DFT results

Al(acac)Cl adsorbed on Al/Cu-terminated θ-CuAl2(101), acac: acetylacetonate / rev-vdW-DF2 / shortest bond from adsorbate Al to surface Cu 2.37 Å / shortest bond from adsorbate Al to surface Al 2.94 Å / shortest bond from adsorbate O to surface Al 1.93 Å / shortest bond from adsorbate C to surface Al 2.11 Å / longest C-C bond length within the adsorbate 1.52 Å / longest Al-O bond length within the adsorbate 1.85 Å
Al(CH3CH(CH2)CH3)2Cl adsorbed on Al/Cu-terminated η2-CuAl(001) (axes b < c < a) / rev-vdW-DF2 / shortest bond from adsorbate Al to surface Cu 2.49 Å / shortest bond from adsorbate Al to surface Al 3.10 Å / shortest bond from adsorbate Cl to surface Al 2.33 Å / Al-C bond length within the adsorbate 2.00 Å / C-C bond length within the adsorbate 1.53 Å / Al-Cl bond length within the adsorbate 2.41 Å